Task: estimate the r²SCAN result for a Zn atom (bonded to 4 O; 3.99 Å from the defect) at an O vacancy (charge +2; the missing O was bonded to 1 In and 3 Zn; nearest metals In at 2.1 Å, Zn at 2.3 Å, Zn at 2.7 Å, Zn at 3.1 Å and Zn at 3.2 Å) in amorphous InZnO_x (In/Zn = 1/3) (remark: such values missed their lab check; a learned potential made the glass).
Answer: ⁶⁷Zn quadrupole coupling C_Q (eQV_zz/h) -18.1 MHz and asymmetry ηQ of the quadrupole coupling tensor 0.69

Task: estimate the HSE06 on r²SCAN geometries result for a Zn atom (bonded to 5 O; 2.53 Å from the defect) at interstitial H (charge -1; as a hydroxyl; nearest metals Zn at 2.5 Å, In at 2.6 Å, Zn at 2.6 Å, Zn at 2.9 Å and Zn at 3.0 Å) in amorphous In-Ga-Zn oxide (In:Ga:Zn = 1:1:2) (remark: such values missed their lab check; a learned potential made the glass; it may ionize in a larger cell; metals trap two of the electrons, and in HSE06 such forms are almost never as stable as charge +1; includes a lasting rearrangement of the glass; the sign means little, as η is near 1).
Answer: ⁶⁷Zn quadrupole coupling C_Q (eQV_zz/h) 11.7 MHz

Q: What does LAK on r²SCAN geometries give for a Zn atom (bonded to 4 O; to 3 O without the defect; 3.43 Å from the defect) at an O vacancy holding one H (charge -1; as H on metal; the missing O was bonded to 2 In and 1 Ga; nearest metals Zn at 1.7 Å, In at 2.0 Å, In at 2.5 Å, Zn at 3.0 Å and Ga at 3.5 Å) in amorphous InGaZnO4 (cooled at 270 K/ps) (remark: such values missed their lab check; a learned potential made the glass; it may ionize in a larger cell; metals trap two of the electrons, and in HSE06 such forms are almost never as stable as charge +1)?
A: The ⁶⁷Zn quadrupole coupling C_Q (eQV_zz/h) is -24.4 MHz.

Q: What does r²SCAN give for a Zn atom (bonded to 4 O; 3.91 Å from the defect) at an O vacancy (charge 0; the missing O was bonded to 1 Ga and 3 Zn; nearest metals Ga at 1.6 Å, Zn at 1.8 Å, Zn at 2.5 Å, Zn at 2.7 Å and Ga at 3.6 Å) in amorphous GaZnO_x (Ga/Zn = 1/1) (remark: such values missed their lab check; a learned potential made the glass)?
A: The ⁶⁷Zn quadrupole coupling C_Q (eQV_zz/h) is -21.7 MHz and the asymmetry ηQ of the quadrupole coupling tensor is 0.38.

Q: What does r²SCAN give for a Zn atom (bonded to 4 O; 2.34 Å from the defect) at interstitial H (charge +1; as a hydroxyl; nearest metals Zn at 2.3 Å, In at 2.6 Å, In at 2.7 Å, In at 2.9 Å and In at 2.9 Å) in amorphous indium gallium zinc oxide with an atomic ratio of In:Ga:Zn = 2:1:1 (remark: such values missed their lab check; a learned potential made the glass)?
A: The ⁶⁷Zn quadrupole coupling C_Q (eQV_zz/h) is -17.3 MHz and the asymmetry ηQ of the quadrupole coupling tensor is 0.41.

Task: estimate the LAK on r²SCAN geometries result for a Zn atom (bonded to 3 O; to 4 O without the defect; 1.76 Å from the defect) at an O vacancy (charge +2; the missing O was bonded to 1 In and 3 Zn; nearest metals Zn at 1.8 Å, Zn at 2.7 Å, In at 3.1 Å, Zn at 3.5 Å and Ga at 3.6 Å) in amorphous In-Ga-Zn oxide (In:Ga:Zn = 2:1:2) (remark: such values missed their lab check; a learned potential made the glass; includes a lasting rearrangement of the glass).
Answer: ⁶⁷Zn quadrupole coupling C_Q (eQV_zz/h) 32.2 MHz

Q: What does r²SCAN give for a Zn atom (bonded to 4 O; 3.40 Å from the defect) at an O vacancy holding one H (charge +1; as H on metal; the missing O was bonded to 2 In and 2 Zn; nearest metals Zn at 1.8 Å, Zn at 1.9 Å, In at 2.0 Å, In at 2.6 Å and In at 3.7 Å) in amorphous indium gallium zinc oxide with an atomic ratio of In:Ga:Zn = 4:2:3 (remark: such values missed their lab check; a learned potential made the glass)?
A: The ⁶⁷Zn quadrupole coupling C_Q (eQV_zz/h) is -16.5 MHz and the asymmetry ηQ of the quadrupole coupling tensor is 0.34.

Q: What does r²SCAN give for a Zn atom (bonded to 4 O; to 5 O without the defect; 2.39 Å from the defect) at an O vacancy (charge +2; the missing O was bonded to 1 Ga and 3 Zn; nearest metals Zn at 2.1 Å, Zn at 2.4 Å, Ga at 2.5 Å, Ga at 2.9 Å and Zn at 3.2 Å) in amorphous indium gallium zinc oxide with an atomic ratio of In:Ga:Zn = 1:3:6 (remark: such values missed their lab check; a learned potential made the glass; the structure isn't a minimum in HSE06; includes a lasting rearrangement of the glass)?
A: The ⁶⁷Zn quadrupole coupling C_Q (eQV_zz/h) is 10.0 MHz and the asymmetry ηQ of the quadrupole coupling tensor is 0.89.

Task: estimate the r²SCAN with semicore states result for a Zn atom (bonded to 5 O at 1.97 to 2.20 Å) in amorphous indium gallium zinc oxide with an atomic ratio of In:Ga:Zn = 1:1:4 (defect-free, quenched sample 1) (remark: such values missed their lab check; a learned potential made the glass).
Answer: ⁶⁷Zn quadrupole coupling C_Q (eQV_zz/h) 5.6 MHz

Task: estimate the r²SCAN with semicore states result for a Zn atom (bonded to 4 O at 1.96 to 2.04 Å) in amorphous In-Ga-Zn oxide (In:Ga:Zn = 3:1:1) (defect-free, quenched sample 4) (remark: such values missed their lab check; a learned potential made the glass).
Answer: ⁶⁷Zn quadrupole coupling C_Q (eQV_zz/h) 21.7 MHz

Q: What does HSE06 on r²SCAN geometries give for a Zn atom (bonded to 6 O at 2.02 to 2.33 Å) in amorphous In-Ga-Zn oxide (In:Ga:Zn = 1:3:2) (defect-free, quenched sample 2) (remark: such values missed their lab check; a learned potential made the glass)?
A: The ⁶⁷Zn quadrupole coupling C_Q (eQV_zz/h) is 11.2 MHz.

Task: estimate the LAK on r²SCAN geometries result for a Zn atom (bonded to 4 O; 2.72 Å from the defect) at interstitial H (charge -1; as a hydroxyl; nearest metals Zn at 2.4 Å, Zn at 2.4 Å, Zn at 2.6 Å, Zn at 2.6 Å and Zn at 2.7 Å) in amorphous Ga-Zn oxide (Ga:Zn = 1:5) (remark: such values missed their lab check; a learned potential made the glass; metals trap two of the electrons, and in HSE06 such forms are almost never as stable as charge +1; includes a lasting rearrangement of the glass).
Answer: ⁶⁷Zn quadrupole coupling C_Q (eQV_zz/h) 17.9 MHz

Q: What does r²SCAN give for a Zn atom (bonded to 5 O at 1.94 to 2.33 Å) in amorphous indium gallium zinc oxide with an atomic ratio of In:Ga:Zn = 5:1:6 (defect-free, quenched sample 1) (remark: such values missed their lab check; a learned potential made the glass)?
A: The ⁶⁷Zn quadrupole coupling C_Q (eQV_zz/h) is -20.4 MHz and the asymmetry ηQ of the quadrupole coupling tensor is 0.35.

Task: estimate the LAK on r²SCAN geometries result for a Zn atom (bonded to 4 O; 2.48 Å from the defect) at an O vacancy holding two H (charge +2; as one H on metal and a hydroxyl; the missing O was bonded to 2 Ga and 1 Zn; nearest metals Ga at 1.8 Å, Ga at 1.9 Å, Zn at 2.3 Å, Zn at 2.7 Å and Zn at 3.6 Å) in amorphous GaZnO_x (Ga/Zn = 1/2) (remark: such values missed their lab check; a learned potential made the glass; the sign means little, as η is near 1).
Answer: ⁶⁷Zn quadrupole coupling C_Q (eQV_zz/h) -19.6 MHz

Task: estimate the LAK on r²SCAN geometries result for a Zn atom (bonded to 4 O; 3.90 Å from the defect) at an O vacancy holding one H (charge -1; as H on metal; the missing O was bonded to 2 In, 1 Ga and 1 Zn; nearest metals In at 2.1 Å, Zn at 2.1 Å, Ga at 2.1 Å, In at 2.2 Å and Zn at 3.3 Å) in amorphous In-Ga-Zn oxide (In:Ga:Zn = 2:1:3) (remark: such values missed their lab check; a learned potential made the glass; metals trap two of the electrons, and in HSE06 such forms are almost never as stable as charge +1; includes a lasting rearrangement of the glass).
Answer: ⁶⁷Zn quadrupole coupling C_Q (eQV_zz/h) 27.9 MHz

Q: What does r²SCAN with semicore states give for a Zn atom (bonded to 5 O at 1.98 to 2.42 Å) in amorphous In-Ga-Zn oxide (In:Ga:Zn = 3:1:2) (defect-free, quenched sample 5) (remark: such values missed their lab check; a learned potential made the glass; the sign means little, as η is near 1)?
A: The ⁶⁷Zn quadrupole coupling C_Q (eQV_zz/h) is -8.0 MHz.